Calculated properties

Task: estimate the RPBE result for an isolated Co adatom on Mo(110) under 3% biaxial compressive strain (remark: not checked against measurements; functionals disagree on its spin).
Answer: activation energy for adatom hopping along the easiest direction 0.453 eV

Q: What does LAK on r2SCAN geometries give for an O atom (neighbours Ga at 1.90 Å (which has 4 O), Ga at 1.97 Å (3 O), In at 2.13 Å (5 O), In at 2.24 Å (4 O); 3.14 Å from the defect) at an O vacancy holding one H (charge -1; as H on metal; the missing O was bonded to 1 In and 2 Ga; nearest metals Ga at 2.0 Å, Ga at 2.2 Å, In at 2.3 Å, In at 2.8 Å and In at 3.5 Å) in amorphous indium gallium oxide with an atomic In:Ga ratio of 1:1 (remark: such values missed their lab check; a learned potential made the glass; metals trap two of the electrons, and in HSE06 such forms are almost never as stable as charge +1; includes a lasting rearrangement of the glass)?
A: The ¹⁷O quadrupole coupling C_Q (eQV_zz/h) is 2.19 MHz and the EFG asymmetry parameter η is 0.33.

Q: What does DFT-r2SCAN give for N on Ge's site next to interstitial O in diamond-cubic Ge (Fd-3m) (at the measured lattice, charge +1, Cs symmetry, local vibrational mode: the 2nd highest of 5)?
A: The harmonic frequency is 524 1/cm, the vibrational wavenumber in the harmonic approximation using a cell with 64 sites and a single k point is 522 1/cm, the harmonic vibrational frequency with ¹⁸O substituted for ¹⁶O at the defect O atom is 522 1/cm and the harmonic frequency ω with nitrogen-15 substituted for the defect's nitrogen-14 atom is 509 1/cm.

Q: What does DFT-r2SCAN give for an O atom (bonded to 2 Ga and 1 Zn; 3.90 Å from the defect) at interstitial H (charge -1; as H on metal; nearest metals Ga at 1.7 Å, Zn at 1.8 Å, Ga at 2.2 Å, Zn at 3.0 Å and Ga at 3.1 Å) in amorphous gallium zinc oxide with an atomic Ga:Zn ratio of 2:1 (remark: such values missed their lab check; a learned potential made the glass; usually not the lowest form at this charge; the sign means little, as η is near 1)?
A: The ¹⁷O quadrupole coupling C_Q (eQV_zz/h) is -4.58 MHz and the EFG asymmetry parameter η is 0.94.

Task: estimate the harmonic transition-state theory on r2SCAN+rVV10//rev-vdW-DF2 result for the reaction Mo(N(CH3)2)4* + H* → Mo(N(CH3)2)3* + HN(CH3)2* on Si-terminated Mo5Si3(110) (remark: the same calculation in rev-vdW-DF2 missed its lab check on barriers; a lower path, on which other bonds change too, may exist; a much lower path may exist).
Answer: log10 of the forward reaction rate per site in s⁻¹ at unit coverages and 200 °C -11.7, log10 of the forward reaction rate per site in s⁻¹ at unit coverages and 300 °C -7.9, log10 of the forward reaction rate per site in s⁻¹ at unit coverages and 400 °C -5.1 and log10 of the reverse rate coefficient in s⁻¹ per surface site at 300 °C, for unit coverages of the reacting species -13.9

Task: estimate the RPBE on r2SCAN geometries result for Zn migration by the vacancy mechanism in Ta2C (P-3m1) (on Ta's site, paired with a vacancy of Ta, rich limits set by the pure elements or spontaneous vacancies, ignoring other compounds) (remark: the same calculation in r2SCAN missed its lab check; diffusion in real samples may be far faster).
Answer: activation energy for diffusion including vacancy formation in the tantalum-rich limit 7.85 eV and activation energy for diffusion including vacancy formation in the carbon-rich limit 6.86 eV

Q: What does r2SCAN+rVV10 give for the reaction Mg-O + H2 → Mg-H + H-O of one molecule with one Mg-O bond in MgSiO3 (amorphous) (one reaction site selected for a low transition state, bond length 2.01 Å, 4 O on the attacked Mg, 1 Si and 3 Mg on the leaving O, angles to that bond at O of 88°, 91° and 122°) (remark: barely checked against measurements; a learned potential made the glass; other bonds change too; probably about 0.2 eV too low, to judge by coupled cluster on molecules; the search is unsure in glasses with a metal; includes a lasting rearrangement of the glass; a higher saddle may lie on the way)?
A: The TS energy (relative to the isolated molecule and bare glass) is 1.21 eV.

Q: What does PBEsol on HSE06 geometries give for Fe on Ga's site next to interstitial Li in wurtzite GaN (P63mc) (charge +1, spin 5/2, about Cs symmetry, nucleus: Ga with 4 N at 1.94 to 1.95 Å, 3.2 Å from the atom with the most spin, mean of 2 alike) (remark: the isotropic part lacks core polarization)?
A: The gallium-69 contact hyperfine constant is 10.3 MHz and the ⁶⁹Ga anisotropic hyperfine parameter b (A∥ = a + 2b) is 1.24 MHz.

Q: What does DD-PBE0 + transition-state theory with r2SCAN prefactors give for interstitial fluorine in amorphous gallium zinc oxide (Ga:Zn = 1:1) (averaged across sites) (remark: a learned potential made the glass; not checked against measurements; a lower hop is often missed; one hop doesn't show how mobile it is)?
A: The log10 k_hop for F relocating by its lowest-barrier hop, k in s⁻¹, q = -1, 100 °C is -1.5, the log10 k_hop for F relocating by its lowest-barrier hop, k in s⁻¹, q = -1, 250 °C is 2.7 and the log10 k_hop for F relocating by its lowest-barrier hop, k in s⁻¹, q = -1, 400 °C is 5.0.

Task: estimate the binary-encounter-Bethe (BEB) theory on Hartree-Fock orbitals with an ωB97M-V threshold result for gaseous BCl3(OMe2) (name: trichloro(dimethyl ether)boron) (remark: this method missed its lab check).
Answer: maximum total electron ionization cross section σ_max 17.8 Å²

Task: estimate the PBE0-D3(BJ)/SMD//B3LYP-D4 result for the aqueous cleavage of the Si-O bond of Si(OH)3-OAs(OH)2 (a cluster model of arsenic-doped oxide) by two HF (explicit solvation by 3 extra waters, 1 molar etchant in preassociated form, associative channel) (remark: this method missed its lab check; the change with temperature is unreliable).
Answer: base-10 logarithm of the per-bond Eyring rate in s⁻¹ at 80 °C and a pre-associated etchant concentration of 1 mol L⁻¹ 2.9

Q: What does HSE06 ΔSCF on r2SCAN geometries give for the nearest metal to an H on metal at an O vacancy holding one H (charge +1) in a-InGaZnO (In:Ga:Zn = 3:1:2) (remark: not checked against measurements; a learned potential made the glass; without the cell's charged background, about 0.2 eV higher per unit of positive charge; some sites include a lasting rearrangement of the glass)?
A: The average Zn 2p chemical shift at 9 zinc sites from the mean zinc binding energy in the defect-free film is 0.30 eV, the minimum Zn 2p core-level binding-energy shift over 9 Zn sites (relative to the Zn mean in the defect-free film) is -0.02 eV and the maximum ΔEB(Zn 2p) over 9 Zn-occupied sites, referenced to the mean for Zn in the defect-free film is 0.54 eV.

Q: What does optB88-vdW on rev-vdW-DF2 geometries give for an ordered monolayer of the carboxylic acid C7H5F9O2 (R-COOH → RCOO* + ½ H2, R = 1H,1H,2H,2H-perfluorohexyl) on pristine Ni(111) (grafting density 2.75 molecules/nm², 1 per simulation cell) (remark: this kind of calculation missed its lab check; such changes were mostly too negative; noisy by about 0.05 eV)?
A: The ΔΦ is -0.46 eV.

Task: estimate the r2SCAN ΔSCF result for the carbon-magnesium pair (C_B–Mg_B) in cubic boron nitride (F-43m) (charge -2, atom: Mg with 4 N at 1.81 to 1.85 Å, part of the defect) (remark: such values missed their lab check, which had only other elements; the frozen core may make Mg's shifts 10 to 20% too large).
Answer: Mg 2p core-level shift with respect to Mg_B in the -1 charge state -0.29 eV, initial-state component of the Mg 2p XPS chemical shift, referenced to magnesium substituting for boron in the -1 charge state -0.29 eV and final-state component of the Mg 2p CLS (vs. Mg_B with q = -1) 0.00 eV

Task: estimate the HSE06 on r2SCAN geometries result for an O atom (bonded to 1 In and 2 Ga at 1.80 to 2.35 Å) in a-InGaZnO (In:Ga:Zn = 1:2:1) (quenched structure 5, no defects) (remark: such values missed their lab check; a learned potential made the glass).
Answer: ¹⁷O quadrupole coupling C_Q (eQV_zz/h) 5.99 MHz

Q: What does PBE0-D3(BJ) on r2SCAN+rVV10 geometries give for one CO2 molecule in GeS2 (amorphous) (closest guest–host pair O···S at 2.87 Å, in one cell's bottleneck centred 1.87 Å from the nearest atom of the glass without the guest) (remark: not checked against measurements; a learned potential made the glass)?
A: The permeation activation energy EP (maximum along the most favorable pathway through the glass, measured from the free gas) is 0.38 eV.

Q: What does HSE06 + transition-state theory with a kT/h prefactor give for a Si dangling bond (backed by two Si and one O) near the interface of SiO2 on Si(001) (model 3) (0.7 Å into the Si from interface 2, total charge 0, reaction: Si-H + HF → Si-F + H2) (remark: one path at one site in one model; an end point may not be fully relaxed; the products have a lower arrangement; not checked against measurements)?
A: The base-10 logarithm of the reverse rate constant (s⁻¹) including zero-point energy at 125 °C is -5.4 and the base-10 logarithm of the reverse rate constant (s⁻¹) including zero-point energy at 400 °C is 2.3.

Q: What does LAK on r2SCAN geometries give for a Zn atom (bonded to 5 O; 2.64 Å from the defect) at interstitial H (charge +1; as a hydroxyl; nearest metals Zn at 2.4 Å, Zn at 2.5 Å, Zn at 2.5 Å, Zn at 2.6 Å and Zn at 2.6 Å) in amorphous indium zinc oxide with an atomic In:Zn ratio of 1:5 (remark: such values missed their lab check; a learned potential made the glass; includes a lasting rearrangement of the glass)?
A: The C_Q(⁶⁷Zn) is 15.9 MHz.

Q: What does HSE06 on r2SCAN geometries give for an O atom (bonded to 4 In at 2.11 to 2.58 Å) in amorphous indium gallium oxide with an atomic In:Ga ratio of 3:1 (quenched structure 7, no defects) (remark: such values missed their lab check; a learned potential made the glass)?
A: The ¹⁷O quadrupole coupling C_Q (eQV_zz/h) is 3.68 MHz.

Q: What does LC-ωPBE-D3(BJ)/SMD//B3LYP-D4 with no outer waters give for the aqueous conversion of [AsO2(C2O4)(OH)]²⁻ (distorted tetrahedral, singlet, ligand bound by 1 carboxyl O) to [As(C2O4)(OH)5]²⁻ (octahedral, singlet, ligand bound by 1 carboxyl O) (balanced by liquid water; ligand, in any protonation state: oxalate) (remark: not checked against measurements)?
A: The ΔG° at 25 °C is 23.9 kJ mol⁻¹.

Q: What does r2SCAN+rVV10 give for one H2 molecule in CaMgSi2O6 (amorphous) (at one cell's bottleneck, in a ring of 1 Mg, 4 Si and 5 O atoms, centred 1.88 Å from the nearest atom of the undisturbed glass, closest contact H to Mg 1.98 Å) (remark: a learned potential made the glass; bonds of the glass change; a lower path may be missing)?
A: The hop distance over the barrier is 4.0 angstrom, the maximum net host-atom displacement Δr_max for the jump is 0.6 angstrom, the ΔE‡ for that one hop from the shallower to the deeper site (coarser settings) is 0.04 eV and the activation energy for that single hop out of the deeper well (coarser computational settings) is 0.92 eV.

Q: What does HSE06 ΔSCF give for an O atom (bonded to 2 Ge at 1.73 to 1.88 Å with an angle of 138°; 0.0 Å from the defect's centre; 4.4 Å into the amorphous GeO2 from the interface) at an O dangling bond (backed by one Ge) (charge -1; 4.4 Å into the amorphous GeO2 from the interface) in a stack of GeO2 on (001) germanium (model 2) (remark: atoms' shifts narrowly missed their lab check; one small model of the interface)?
A: The O 1s binding energy shift relative to the average inside the defect-free amorphous GeO2 is -1.54 eV.

Task: estimate the DFT-r2SCAN result for a Ga atom (bonded to 5 O; 3.27 Å from the defect) at interstitial H (charge +1; as a hydroxyl; nearest metals In at 2.6 Å, In at 2.8 Å, In at 2.8 Å, Ga at 3.3 Å and In at 3.6 Å) in amorphous indium gallium oxide with an atomic In:Ga ratio of 2:1 (remark: not checked against measurements; a learned potential made the glass; without the cell's charged background, about 0.2 eV higher per unit of positive charge; with the core hole its sign may differ).
Answer: initial-state Ga 1s core-level binding energy shift relative to the Ga average in the defect-free film -0.39 eV and initial-state gallium 1s core-electron binding energy minus that of the same atom without the defect -0.10 eV

Task: estimate the DFT-r2SCAN result for manganese on the yttrium site in cubic yttrium(III) oxide (6-coordinate Y site, mean Y–O bond length 2.28 Å, spin-only moments 4 μB (charge 0) and 5 μB (charge -1)) (remark: the carrier changes its orbital on the way; the host also self-traps holes; such barriers missed their lab check, and real ones can be far lower).
Answer: Marcus barrier for valence-band hole capture by the -1 charge state 0.12 eV

Task: estimate the rev-vdW-DF2 result for a single Nb adatom on monolayer MoTe2 (unreacted with the surface) (remark: the same calculation in r2SCAN+rVV10 missed its lab check; rests on an intact structure that is metastable against reacting with the surface; the program warned about an electronic state).
Answer: atomic binding energy to the surface, referenced to the atom in vacuum (positive if bound) 2.39 eV

Q: What does r2SCAN+rVV10//rev-vdW-DF2 give for the reaction HCN* → CH* + N* on Al-terminated D023-ZrAl3(110) (remark: the same calculation in rev-vdW-DF2 missed its lab check)?
A: The activation energy (Ea) relative to the adsorbed reactant state is 0.58 eV and the transition-state energy referenced to the vapor-phase reactant is -1.32 eV.

Q: What does DFT-PBEsol give for an ordered alloy with Cd on 1 of 16 W sites in W (Im-3m) (neutral W15Cd cell of symmetry Pm-3m)?
A: The mean lattice parameter ⟨a⟩ (host-cell basis) is 3.165 angstrom.

Task: estimate the RPBE//r2SCAN+rVV10 result for the removal of one surface atom as NH3(g) on AlN(0001) with 75% of the surface Al atoms terminated by NH2 and 25% by NH3, after adsorption of 8.0 HCl/nm² (periodic surface cell, 1.00 nm² in area) (remark: not checked against measurements; an upper bound; the polar slab has an unscreened field).
Answer: energy required for removal at the least strongly held site found, any ligands being taken from the surface 1.21 eV

Q: What does HISS give for an oxygen vacancy close to the interface between SiO2 and the polar faces of 4H-SiC (model 3) (interface 2, 4H-SiC (000-1) (C face)/amorphous SiO2, d = 5.2 Å into the SiO2, site bonded to 2 Si atoms) (remark: one site in one model; not converged with the cell's size; the same calculation in HSE06 missed its lab check)?
A: The U_eff = E(q+1) + E(q−1) − 2E(q) at q = +1 is -0.79 eV.

Q: What does r2SCAN+rVV10 give for the band of the symmetric P-H stretch of PH2 bonded to Si (one mode per cell) at the reacting site after the step PH3(g) → PH2* + H* (at the two atoms of one dimer (bare Si and bare Si)) on clean Si0.75Ge0.25(001)-2×1 (2.4 nm² cell) (remark: the product may have lower forms)?
A: The harmonic vibrational frequency is 2343 1/cm, the Morse-estimated fundamental ν01 is 2249 1/cm and the harmonic wavenumber ν̃ of the deuterated analogue (D instead of H) is 1680 1/cm.

Task: estimate the HSE06 on r2SCAN geometries result for Sn-doped GaN (P63mc, 6.25% of N sites substituted, 2.7×10²¹ cm⁻³) (without spin-orbit coupling, periodic arrangement of neutral dopant atoms, undoped bulk r2SCAN cell dimensions) (remark: not checked against measurements).
Answer: shift due to doping of the lowest-energy majority-spin level arising from the splitting of the valence band maximum (VBM) -0.692 eV, spectral weight carried by the lowest level split from the top of the valence band, for majority spin 8 %, change in energy with doping of the next-to-lowest level split from the top of the valence band, for majority spin -0.152 eV, spectral weight of the second-lowest VBM-derived level (majority spin) 64 %, energy shift on doping of the third-lowest valence-band-edge state, majority spin 2.961 eV and percentage spectral weight of the third-lowest split VBM level, majority-spin channel 13 %

Q: What does DD-r2SCAN give for As on Si's site next to C on O's site in alpha-quartz SiO2 (P3221) (net spin 2 μB at charge +3 and 1 μB at charge +2, in a metastable form at charge +2) (remark: it has rearranged away from the named sites; one charge is never the lowest (negative U); the same atoms are lower as another defect; the spin is unsure; the pair isn't bound at some charges; an unsure charge correction; such barriers missed their lab check, and real ones can be far lower)?
A: The classical hole trapping barrier from configuration-coordinate potential energy curves, defect charge +2 before capture is 0.28 eV and the Marcus barrier for valence-band hole capture by the +2 charge state is 0.12 eV.